* amorphous LaAlO3, reaction La-O + H2 → La-H + H-O of one molecule with one La-O bond, at one 2.68 Å bond picked as typical, with the attacked La bonded to 6 O, and the leaving O to 1 Al and 3 La at angles of 92°, 100° and 141° to the bond: PBE0-D3(BJ) on r²SCAN+rVV10 geometries (remark: a learned potential made the glass) calculated gap of the cell at Γ (before the molecule comes) 5.87 eV, calculated gap of the cell at Γ (with the molecule beside it, before it reacts) 5.83 eV